Compound, Space group, Theory, Mismatch between the filled Rh d states and copper's [eV]
YRhB, C2/c, r2SCAN, 0.32